First-principles data

Within r²SCAN, a (001) slab of HfZr2Ni2 (C2/m) (spin-unpolarized) is found to have a specific surface energy of 1.76 J m⁻². The (112) surface of Fe5Co4 (I4/mmm) was studied in r²SCAN, where its specific surface energy equals 2.81 J m⁻².